Simulation summary

At the r2SCAN level, Ga3AlN4 (P3m1) (+2% (0001) biaxial strain) (remark: without LO-TO splitting) shows a top optical phonon of 763 cm-1. At the PBEsol level, LaYO3 (P3m1) (at 20 GPa) (remark: without LO-TO splitting) shows a top optical phonon of 546 cm-1. At the PET-MAD-S 1.6 (machine-learned potential) level, Pb5C3 (Pmm2) (remark: without LO-TO splitting) shows a top optical phonon of 488 cm-1. At the AM05 level, YAu2Tl (Fm-3m) (remark: without LO-TO splitting) shows a top optical phonon of 142 cm-1. According to PBE, LaSc2N3 (P-3m1) (remark: without LO-TO splitting) has a top optical phonon of 564 cm-1. According to r2SCAN+rVV10, HfO2 (P-3m1) (remark: without LO-TO splitting) has a top optical phonon of 569 cm-1. As measured, HfO2 (monoclinic, P21/c) has a highest zone-centre phonon of 774 cm⁻¹ (highest Raman-active mode, Raman spectroscopy). According to SevenNet-l3i5 (machine-learned potential), NbW (Pm-3m) (remark: without LO-TO splitting) has a top optical phonon of 151 cm-1. According to revPBE, LiInTe2 (lithium indium telluride) (P-4m2) (remark: without LO-TO splitting) has a top optical phonon of 294 cm-1. At the PET-OMat-S (machine-learned potential) level, La3Ni2 (R-3) (remark: without LO-TO splitting) shows a top optical phonon of 127 cm-1. At the PET-MAD-S 1.6 (machine-learned potential) level, CsCl-type TiZn (-1.6% (001) biaxial strain) (remark: without LO-TO splitting) shows a top optical phonon of 227 cm-1. According to PET-OMat-S (machine-learned potential), a 2D sheet of Ge2SSe (isotropic in-plane strain of +2%) (remark: doubtful: it relaxed to a cell whose proportions differ from the given one's by over 8%; without LO-TO splitting) has a top optical phonon of 305 cm-1. At the PBE level, BAlP2 (P-4m2) (remark: without LO-TO splitting) shows a top optical phonon of 656 cm-1. According to PET-OMAD-S (machine-learned potential), PdAu7 (Cmmm) (remark: without LO-TO splitting) has a top optical phonon of 170 cm-1. According to LDA, FeAl (iron monoaluminide) (Pm-3m) (remark: without LO-TO splitting) has a top optical phonon of 368 cm-1. At the r2SCAN level, CuAu3 (Pm-3m) (remark: without LO-TO splitting) shows a top optical phonon of 158 cm-1. According to PBEsol, WC-type NbN (P-6m2) (remark: without LO-TO splitting) has a top optical phonon of 547 cm-1.